Simulation summary

[r²SCAN] TiAl [P4/mmm], L10 structure, in biaxial tension in (001), equal strains in the plane, free along its normal (remark: run without spin, though a magnetic state lies lower at the highest stress; past the first instability in r2SCAN): in-plane Cauchy stress (σ1 + σ2)/2 under 8% biaxial strain = 9.12 GPa, in-plane Cauchy stress (σ1 + σ2)/2 under 9% biaxial strain = 8.98 GPa, in-plane Cauchy stress (σ1 + σ2)/2 under 10% biaxial strain = 7.55 GPa